DFT-PBEsol gives ScNaRb2F6 (Fm-3m) a theoretical direct gap Eg,dir of 7.062 eV.
DFT-PBE predicts that Al2Te3 (R3) (remark: doubtful) has a hole conductivity effective mass (directional harmonic mean) of 0.476 m_0.
DFT-PBE predicts that RhCo6Ni5 (P3m1) (+1.6% uniaxial strain along [0001]) has a net magnetization of 1.19 μB per atom.
DFT-PBEsol predicts that WP (I41md) has a mean density of states in a window of roughly ±0.2 eV centred on EF of 0.547 states/eV per atom and an avg. Fermi velocity vF of 4.658 10⁵ m/s.
DFT-PBE predicts that ordered Sn0.375Si0.625 (C2/c) (remark: doubtful) has an average electron effective mass of 0.15 m_0.
DFT-PBEsol predicts that ZnTe (P63mc) (+1.5% uniaxial strain along [11-20]) has a hole conductivity effective mass (directional harmonic mean) of 0.194 m_0, an elastic strain energy of 1.111 meV per atom and a uniaxial tensile stress (negative in compression) of 0.982 GPa. As measured, unstrained ZnTe (F-43m) has a hole mass of 0.65 m_e (298 K).
DFT (r2SCAN) predicts that ScGe2SbTe5 (P3m1) (remark: doubtful: it includes the strain energy of another functional's geometry) has a formation enthalpy of -0.43 eV per atom.
Stillinger-Weber (force field) predicts that ordered Hg0.8Zn0.2Se (R3m) (uniaxial strain ε = -2% along [0001]) has an elastic strain energy of 2.076 meV per atom and a uniaxial tensile stress (negative in compression) of -1.227 GPa.